We ran DFT-r2SCAN on intermetallic La$_{3}$Ru$_{2}$Zn$_{9}$ [Immm, no. 71] and found that its formation energy per atom is -0.31 eV per atom. When potassium magnesium zinc fluoride (K$_{3}$Mg$_{2}$ZnF$_{9}$) [P$\bar{3}$m1, no. 164] is calculated with DFT-r2SCAN, the formation energy per atom is -3.33 eV per atom. We ran r2SCAN+rVV10 on RbAgSbCl$_{6}$ [P312, no. 149] and found that its formation energy per atom is -1.18 eV per atom. We ran DFT-r2SCAN on aluminum orthotantalate [I4$_{1}$/a, no. 88] and found that its formation energy per atom is -3.15 eV per atom. We ran DFT-r2SCAN on intermetallic La$_{2}$GaSn [P2$_{1}$/m, no. 11] and found that its formation energy per atom is -0.84 eV per atom. We ran DFT-r2SCAN on indium antimonate [I4$_{1}$md, no. 109] and found that its formation energy per atom is -1.68 eV per atom. When NbFe2Pt9 [P4/mmm] is calculated with DFT-r2SCAN, the formation energy per atom is -0.45 eV per atom. We ran DFT-r2SCAN on intermetallic Sr$_{8}$Ag$_{2}$Zn [C2/m, no. 12] and found that its formation energy per atom is -0.08 eV per atom. When dysprosium vanadium oxide (Dy$_{2}$VO$_{5}$) [P2$_{1}$/c, no. 14] is calculated with r2SCAN+U, the formation energy per atom is -3.46 eV per atom. We ran DFT-r2SCAN on intermetallic LaRhCu$_{2}$ [Pmmn, no. 59] and found that its formation energy per atom is -0.34 eV per atom. We ran DFT-r2SCAN on intermetallic Ba$_{4}$AgZn$_{3}$ [Pmm2, no. 25] and found that its formation energy per atom is -0.19 eV per atom. When intermetallic VAl$_{14}$ [P4$_{2}$/mnm, no. 136] is calculated with DFT-r2SCAN, the formation energy per atom is 0.00 eV per atom. We ran r2SCAN+rVV10 on Cs2RbAu3Sb2 [R-3m] and found that its formation energy per atom is -0.52 eV per atom. When potassium nickel rhodium fluoride (KNiRhF$_{6}$) [Imma, no. 74] is calculated with r2SCAN+U, the formation energy per atom is -2.28 eV per atom. When intermetallic SrCaMg$_{2}$Sn$_{2}$ [P$\bar{3}$m1, no. 164] is calculated with DFT-r2SCAN, the formation energy per atom is -0.61 eV per atom. We ran r2SCAN+rVV10 on LaPuH$_{2}$Cl$_{4}$ [P$\bar{6}$m2, no. 187] and found that its formation energy per atom is -2.02 eV per atom. We ran DFT-r2SCAN on lanthanum ruthenium fluoride (LaRuF$_{6}$) [Fm$\bar{3}$m, no. 225] and found that its formation energy per atom is -3.06 eV per atom. We ran DFT-r2SCAN on scandium zirconium oxide (Sc$_{4}$ZrO) [C2/c, no. 15] and found that its formation energy per atom is -1.05 eV per atom. We ran DFT-r2SCAN on Fe3Rh4Ge [P4/mmm] and found that its formation energy per atom is -0.31 eV per atom. When strontium americium ruthenium oxide (Sr$_{2}$AmRuO$_{6}$) [P2$_{1}$/c, no. 14] is calculated with DFT-r2SCAN, the formation energy per atom is -2.57 eV per atom. We ran DFT-r2SCAN on intermetallic Ti$_{2}$Fe$_{3}$Ga [P6$_{3}$/mmc, no. 194] and found that its formation energy per atom is -0.32 eV per atom. We ran r2SCAN+rVV10 on francium thallium chloride (Fr$_{2}$Tl$_{3}$Cl$_{5}$) [C2/m, no. 12] and found that its formation energy per atom is -1.58 eV per atom. When C10H9N3 [P-1] is calculated with r2SCAN+rVV10, the formation energy per atom is 0.06 eV per atom. We ran r2SCAN+U+rVV10 on Li2TlMnBr6 [R-3] and found that its formation energy per atom is -1.24 eV per atom. We ran r2SCAN+U+rVV10 on C2H9Cl2NNiO4 [P21] and found that its formation energy per atom is -0.87 eV per atom. We ran DFT-r2SCAN on Ag2AuGe [F-43m] and found that its formation energy per atom is 0.10 eV per atom. We ran DFT-r2SCAN on intermetallic Sr$_{8}$Ag$_{3}$Au$_{2}$ [Cmmm, no. 65] and found that its formation energy per atom is -0.33 eV per atom. We ran r2SCAN+rVV10 on cesium niobium bromide (CsNb$_{4}$Br$_{11}$) [Pmma, no. 51] and found that its formation energy per atom is -1.23 eV per atom. When copper nickel vanadium oxide (CuNiV$_{4}$O$_{12}$) [C2, no. 5] is calculated with r2SCAN+U, the formation energy per atom is -2.04 eV per atom. We ran r2SCAN+U+rVV10 on rubidium iron iodide (Rb$_{3}$Fe$_{2}$I$_{8}$) [P1, no. 1] and found that its formation energy per atom is -0.96 eV per atom. When lanthanum gallium nitride (LaGaN) [R$\bar{3}$m, no. 166] is calculated with DFT-r2SCAN, the formation energy per atom is -1.18 eV per atom. When NaPuWO$_{4}$(SeO$_{4}$) [I$\bar{4}$, no. 82] is calculated with r2SCAN+U, the formation energy per atom is -2.15 eV per atom.